Calculated properties

Formula & Symmetry & Theory & Remark & Formation energy per atom [eV per atom] & experimental value \\
\hline
Ru₂CuAl₃ & Cmmm, orthorhombic & RPA@r2SCAN & - & -0.61 & - \\
WTiV₂C₄ & Pmm2, orthorhombic & SevenNet-0 (machine-learned potential) & - & -0.38 & - \\
MgHfCu₂Ga₂ & P3̄m1, trigonal & DFT (r2SCAN) & - & -0.34 & - \\
MgAg₂SiS₄ & I4̄2m, tetragonal & r2SCAN+D3(BJ) & - & -0.82 & - \\
YPt2Ga3 & P6/mmm & hybrid DFT (HSE06) & doubtful: it includes the strain energy of another functional's geometry & -0.96 & - \\
FeCo₄ & R3̄m, rhombohedral & hybrid DFT (HSE06) & - & -0.16 & - \\
Ta₃Nb₃CN₂ & P3m1, trigonal & r2SCAN+SOC & - & -0.85 & - \\
In4BiSb2Se & I-42m & r2SCAN+SOC & - & -0.22 & - \\
ordered MgGe₂S₁.₅Se₁.₅ & Cm, monoclinic & DFT-PBEsol & - & -0.59 & - \\
LaYCu2In6 & Amm2 & PET-MAD-S 1.6 (machine-learned potential) & - & -0.42 & - \\
Fe2Co & Cmmm & vdW-DF2 & - & -0.05 & - \\
niobium digermanide & I4/mmm, tetragonal & hybrid DFT (HSE06) & doubtful: it includes the strain energy of another functional's geometry & -0.32 & NbGe2 (hexagonal, P6222): formation enthalpy -87.1 kJ/mol, or -0.301 eV/atom (298 K, derived from disproportionation temperature and thermodynamic data) \\
ordered Ta₀.₇₅Nb₀.₂₅AsO & P1, triclinic & DFT (LDA) & doubtful: it includes the strain energy of another functional's geometry & -1.48 & - \\
Cu3S2 & R32 & r2SCAN-L & - & -0.21 & - \\
Ba₃O₂S & P3̄m1, trigonal & DFT (r2SCAN) & - & -2.61 & - \\
Ta₂Pd & Fmmm, orthorhombic & RPA@r2SCAN & - & -0.24 & - \\
Ge2TiCl8 & C2/m & DFT (LDA) & - & -1.44 & - \\
LaAgGa₂Al & I4̄m2, tetragonal & hybrid DFT (HSE06) & - & -0.59 & - \\
Pd₃O₈ & R3̄, rhombohedral & DFT-PBEsol & doubtful: two programs disagree under PBEsol & -0.20 & - \\
Ga₆As₅Sb & P4̄m2, tetragonal & DFT (LDA) & - & -0.28 & - \\
Ge₂RuNbO₆ & R3, rhombohedral & rVV10 & - & -1.74 & - \\
ordered In₀.₈Ga₀.₂P₀.₂Sb₀.₈ & R3m, rhombohedral & hybrid DFT (HSE06) & - & -0.17 & - \\
HfRuN2 & Pmma & mBEEF & doubtful: it includes the strain energy of another functional's geometry & -0.60 & - \\
ordered NaVBr₂.₅Cl₀.₅ & Amm2, orthorhombic & DFT (LDA) & not the ground state; doubtful: it includes the strain energy of another functional's geometry & -1.28 & - \\